{"compound": "HfZrNiS4", "space_group": "Cm", "system": "+1% biaxial strain in the (001) plane", "method": "DFT (r2SCAN)", "volume [Å³ per atom]": 19.4}
{"compound": "Tl4InBr3I2", "space_group": "C2/m, #12", "method": "DFT (r2SCAN)", "mean electron mass [electron masses]": 0.30}
{"compound": "Ba2HFI2", "space_group": "P-4m2, #115", "method": "hybrid DFT (HSE06)", "theoretical band gap [eV]": 4.45}
{"compound": "zirconium ruthenium aluminum nitride Zr4RuAlN2", "space_group": "P-6m2, #187", "method": "hybrid DFT (HSE06)", "density of states within about 0.2 eV of the Fermi level [states/eV per atom]": 0.374}
{"compound": "NbRuAl", "space_group": "Cmcm", "method": "DFT (r2SCAN)", "density of states within about 0.2 eV of the Fermi level [states/eV per atom]": 0.430, "Drude plasma energy (mean over directions) [eV]": 3.831, "resistivity times mean free path, ρλ (mean over directions) [10⁻¹⁶ Ω m²]": 16.27}
{"compound": "Si7C", "space_group": "Pm, #6", "system": "on the lattice of Ge7C", "method": "optB88-vdW", "theoretical band gap [eV]": 0.00}
{"compound": "Y3SbSe2", "space_group": "Immm", "method": "DFT-LDA", "energy of formation [eV per atom]": -1.74}
{"compound": "Nb", "space_group": "Fddd", "system": "at 6 GPa", "experimental value": "Nb (phase not stated) at ambient pressure: band gap 0 eV (a metal, no gap)", "method": "optB88-vdW", "theoretical band gap [eV]": 0.00}
{"compound": "Sn2TeSe6", "space_group": "P-31m, #162", "method": "rVV10", "elastic constant C44 [GPa]": 9.73, "highest zone-centre vibration of the computed cell [cm⁻¹]": 218.5, "Poisson's ratio (Hill average)": 0.300}
{"compound": "TiTaW2Mo4", "space_group": "R-3m", "method": "PET-MAD-S 1.6 (machine-learned potential)", "volume [Å³ per atom]": 16.1}
{"compound": "sodium indium sulfide NaInS2", "space_group": "P-3m1, #164", "experimental value": "NaInS2 (R-3m): band gap 2.3 eV", "method": "evGW0@r2SCAN", "theoretical band gap [eV]": 3.42}
{"compound": "W5Al intermetallic", "space_group": "Cmmm, #65", "method": "DFT-LDA", "density of states within about 0.2 eV of the Fermi level [states/eV per atom]": 0.815}
{"compound": "NaAsCO", "space_group": "R-3", "method": "SevenNet-0 (machine-learned potential)", "remark": "without LO-TO splitting", "top optical phonon [cm⁻¹]": 843}
{"compound": "Eu2Rh4AsP3", "space_group": "Amm2", "method": "hybrid DFT (HSE06)", "remark": "doubtful: the cell isn't fully relaxed", "density of states within about 0.2 eV of the Fermi level [states/eV per atom]": 0.381, "spin polarisation near the Fermi level [%]": 22.14, "largest spin moment on one atom [μB]": 6.889}
{"compound": "HfRuI2Br4", "space_group": "C2/m, #12", "method": "r2SCAN+D3(BJ)", "remark": "doubtful", "hole mass (harmonic mean over directions) [m_e]": 6.197}
{"compound": "Pb2HgS2Se", "space_group": "P1", "method": "hybrid DFT (HSE06)", "volume [Å³ per atom]": 27.9}
{"compound": "Pb2TiS3Se3", "space_group": "P3m1, #156", "method": "r2SCAN+D3(BJ)", "volume [Å³ per atom]": 24.2}
{"compound": "Zn3IrSn8", "space_group": "Pm-3m", "method": "DFT (PBEsol)", "remark": "without LO-TO splitting", "top optical phonon [cm⁻¹]": 156}
{"compound": "lanthanum cobalt nickel oxide La2CoNiO6", "space_group": "R-3, #148", "system": "+2.4% shear strain between [11-20] and [1-100]", "method": "hybrid DFT (HSE06)", "largest spin moment on one atom [μB]": 1.576}
{"compound": "gold bismuth sulfide AuBiS2", "space_group": "R-3m, #166", "system": "-1.5% biaxial strain in the (0001) plane", "method": "N12", "remark": "without LO-TO splitting", "top optical phonon [cm⁻¹]": 385}
{"compound": "potassium rubidium yttrium iodide KRb2YI6", "space_group": "R-3, #148", "method": "PET-OMat-S (machine-learned potential)", "bulk modulus [GPa]": 9}
{"compound": "HfZr2Ru3Fe3Si3", "space_group": "Imm2, #44", "method": "HISS", "bulk modulus [GPa]": 240}
{"compound": "cesium thallium indium fluoride Cs2TlInF6", "space_group": "Fm-3m, #225", "method": "DFT (r2SCAN)", "theoretical band gap [eV]": 4.53}
{"compound": "hafnium zirconium vanadium nitride Hf2ZrVN4", "space_group": "Pmm2, #25", "system": "on the lattice of Hf2ZrTaN4", "method": "DFT (r2SCAN)", "resistivity at 300 K [μΩ cm]": 87.5}
{"compound": "In3AlSb2As2", "space_group": "C2, #5", "method": "DFT (PBEsol)", "remark": "without LO-TO splitting", "top optical phonon [cm⁻¹]": 330}
{"compound": "calcium lanthanum niobium oxide Ca2LaNbO6", "space_group": "R3, #146", "system": "+2% biaxial strain in the (0001) plane", "method": "DFT-LDA", "volume [Å³ per atom]": 14.0}
{"compound": "In2B3P5", "space_group": "Imm2", "system": "on the lattice of Ga2B3P5", "method": "DFT (PBEsol)", "density of states within about 0.2 eV of the Fermi level [states/eV per atom]": 0.074}
{"compound": "Mg4Cu3In", "space_group": "P4/mmm", "method": "PET-OMAD-S (machine-learned potential)", "remark": "doubtful: it relaxed to a cell whose proportions differ from the given one's by over 8%", "lowest optical phonon at the zone centre (negative if imaginary) [cm⁻¹]": 65.89}
{"compound": "sodium potassium fluoride NaK2F3", "space_group": "I4/mmm, #139", "method": "DFT-LDA", "lowest optical phonon at the zone centre (negative if imaginary) [cm⁻¹]": 75.77}
{"compound": "TiCuAl2", "space_group": "R3m", "method": "DFT (PBEsol)", "remark": "doubtful", "mean Fermi velocity [10⁵ m/s]": 3.779}
{"compound": "Al5N3O3", "space_group": "Pmm2, #25", "method": "hybrid DFT (HSE06)", "elastic Debye temperature [K]": 717.1}
{"compound": "CdAsSe3", "space_group": "R-3, #148", "method": "rVV10", "shear modulus (Hill average) [GPa]": 14.22, "Young's modulus (Hill average) [GPa]": 36.96, "elastic constant C11 [GPa]": 72.47, "elastic constant C12 [GPa]": 29.79, "elastic constant C13 [GPa]": 15.75}